tetragonal Ca6O4S4V (I4/mmm) by PBEsol (remark: doubtful: the cell and its end members may not have kept one structure) -> excess enthalpy over a mechanical mixture of Fm-3m Ca6VO8 and Fm-3m Ca6VS8 239.7 meV per atom